First-principles data

Calculations on Cu2CdI4 in I-42m with GGA-PBEsol (remark: doubtful) yield an average ε∞ of 5.893 and a polarization-averaged long-wavelength refractive index of 2.428.
With DFT-LDA, we obtain for SmKSe2 in R-3m an average DOS within approximately ±0.2 eV of the Fermi level of 3.132 states/eV per atom, an average Fermi velocity of 0.437 10⁵ m/s, a spin polarization around the Fermi energy of 99.91 % and a largest local spin magnetic moment μ_spin of 5.328 Bohr magnetons.
With DFT-LDA, we obtain for GaMg2 in P-62c an average DOS within approximately ±0.4 eV of the Fermi level of 0.359 states/eV per atom.
With DFT-LDA, we obtain for CuTiB in P-3m1 (ε_biax = +1.5% in the (0001) plane) (remark: doubtful: the average over energy may be far from the value at the Fermi level itself, and can even change the other way) an average DOS within approximately ±0.2 eV of the Fermi level of 0.446 states/eV per atom.
With r²SCAN, we obtain for PtNbTi2 in Ama2 an E_form of -0.66 eV/atom.
With SevenNet-0 (machine-learned potential), we obtain for SnY4SiS2 in I-4m2 a cell volume per atom of 24.4 Å3/atom.
With HISS, we obtain for cubic potassium manganese chloride (ε_biax = -3% in the (111) plane) a cell volume per atom of 24.6 Å3/atom.
With GGA-PBEsol, we obtain for C4H10Cl2N6O4Zn in P21/c (at 2 GPa) a calculated lowest direct band-gap energy E_dir of 4.601 eV.
With PET-OMat-S (machine-learned potential), we obtain for Cu3Al2Co2 in I4mm a Hill-averaged shear modulus GH of 47.82 GPa, an E_VRH of 129.7 GPa, a c11 of 167.6 GPa, a c12 of 150.6 GPa, a c13 of 140.6 GPa and a c33 of 157.4 GPa.
Calculations on Cu2NbTi3 in P4/mmm with DFT-LDA yield a calculated bandgap of 0.00 eV.
Calculations on AlScLa2O6 in I4/m with MACE-MPA-0 (machine-learned potential) yield a cell volume per atom of 12.2 Å3/atom.
Calculations on BiSn2LaO6 in R-3 (uniaxial strain ε = +1% along [11-20]) with GGA-PBEsol yield a cell volume per atom of 16.4 Å3/atom.
With PBEsol+D3(BJ), we obtain for GaAuSe2 in P-4m2 a cell volume per atom of 23.5 Å3/atom.
With HSE, we obtain for VTaSr4N2O6 in Amm2 a calculated bandgap of 2.42 eV.
Calculations on CdZn5Se2Te4 in P3m1 with r²SCAN yield a cell volume per atom of 27.6 Å3/atom.
Calculations on Fe3CoMn2 in C2/m (+1.6% biaxial strain in the (001) plane, other dimensions held) with MEAM (force field) yield a strain energy of 7.124 meV atom⁻¹ and an average of the two in-plane principal stresses (tension taken as positive) of 5.753 GPa.
With MS-B86bl, we obtain for ZnAl2O4 spinel in Fd-3m (remark: doubtful: it includes the strain energy of another functional's geometry) an E_form of -2.53 eV/atom. In experiments on it, the formation enthalpy is -3.0665 eV/atom (cubic, 298 K).
Calculations on Ni2CuIn5 in Imm2 with HSE yield a cell volume per atom of 19.9 Å3/atom.
Calculations on AlCr3FeZnSe8 in R3m with MACE-MPA-0 (machine-learned potential) (remark: not the ground state) yield a cell volume per atom of 21.2 Å3/atom.
Calculations on Pb2UP2O10 in C2/m with MACE-MPA-0 (machine-learned potential) (remark: doubtful: it relaxed to a cell whose proportions differ from the given one's by over 8%; without LO-TO splitting) yield a highest-frequency Γ mode without LO–TO splitting of 1013 1/cm.
With HSE, we obtain for LaCdSrBaTe4 in Imma (Imma-ordered, unlike-pair fraction 50%) (remark: doubtful: the average over energy may be far from the value at the Fermi level itself, and can even change the other way) an average DOS within approximately ±0.4 eV of the Fermi level of 0.408 states/eV per atom.
Calculations on Cd2Hg2S3Se in P4/mmm with MACE-MPA-0 (machine-learned potential) (remark: without LO-TO splitting) yield a highest-frequency Γ mode without LO–TO splitting of 210 1/cm.
With DFT-LDA, we obtain for Al4CoPt2 in P4/mmm a cell volume per atom of 14.4 Å3/atom.
Calculations on In2Cu3Co in Cm with r²SCAN yield a calculated bandgap of 0.00 eV.
Calculations on Ga3Nb5C in P6_3/mcm with r²SCAN yield an E_form of -0.55 eV/atom.
With GGA-PBEsol, we obtain for CoIr2Zr in P4/mmm a cell volume per atom of 14.3 Å3/atom.
Calculations on La4O3 in I4/mmm (ε_biax = -1% in the (001) plane) with r²SCAN yield a unit-cell parameter a of 5.077 Å, a c-axis length of 10.66 Å, a density of 7.295 g/cm3, a mean nearest-neighbour distance of 2.540 Å, a shortest La–neighbor distance in the first coordination shell of 2.539 Å and a longest La–neighbour distance in the first coordination sphere of 2.665 Å.
Calculations on In2PdBr4Cl2 in I4/mmm (uniaxial strain ε = -1.5% along [001]) with r²SCAN yield a mean lateral strain ε_lat of 0.519 %.
Calculations on IrGe in P6_3/mmc with HSE yield a lowest Γ-point phonon frequency excluding acoustic modes (imaginary reported as negative) of 81.42 1/cm.
With PBEsol+D3, we obtain for Al5As4Sb in I-4 a calculated lowest direct band-gap energy E_dir of 1.721 eV.
Calculations on Cs3RbIr2Cl2Br10 in Pmm2 (at 2 GPa) with GGA-PBEsol (remark: doubtful: the smearing may have much effect on the result) yield a spin polarization around the Fermi energy of -21.89 % and a largest local spin magnetic moment μ_spin of 0.499 Bohr magnetons.
Calculations on CuNCO in Cmcm with MS0 yield an orientationally averaged effective hole mass (harmonic average) of 1.118 m₀.